DFT results

Task: estimate the RPBE-D3//r²SCAN+rVV10 result for CF3I/hydroxylated α-Al2O3(0001), bridging OH density 15.3 nm⁻² (not dissociated, surface concentration 0.73E14 cm-2) (remark: not checked against measurements).
Answer: adsorption energy (negative if bound) -0.57 eV

Q: What does RPBE-D3//r²SCAN+rVV10 give for P(NMe2)3 adsorbed on α-cristobalite SiO2(101) with 4.9 single silanols per nm² (not dissociated, surface concentration 0.61E14 cm-2) (remark: the same calculation in r2SCAN+rVV10 missed its lab check)?
A: The adsorption energy (negative if bound) is -0.93 eV.

Task: estimate the RPBE-D3//r²SCAN+rVV10 result for SiMe4 adsorbed on bare Si(100), with buckled dimers (p(2×2)) (not dissociated, surface concentration 0.85E14 cm-2) (remark: the same calculation in r2SCAN+rVV10 missed its lab check).
Answer: adsorption energy (negative if bound) -0.46 eV

Task: estimate the RPBE result for PH3 on an otherwise clean Mo(110) surface (not dissociated, surface concentration 0.89E14 cm-2) (remark: the same calculation in r2SCAN+rVV10 missed its lab check; at best metastable, as a reacted form is lower in r2SCAN+rVV10).
Answer: adsorption energy (negative if bound) 0.04 eV

Q: What does r²SCAN+rVV10 give for GaMe3 adsorbed on bare monoclinic HfO2(001) (coverage 0.95 per nm², intact) (remark: not checked against measurements; the surface is metastable, as it has a lower form)?
A: The adsorption energy (negative if bound) is -1.67 eV.

Q: What does r²SCAN+rVV10 in VASP give for AlMe2Cl adsorbed on Ru(0001), with a full layer of H in fcc hollows (coverage 0.99 per nm², intact) (remark: not checked against measurements; counts from the monomer, though the vapour can be largely dimers)?
A: The adsorption energy (negative if bound) is -0.61 eV.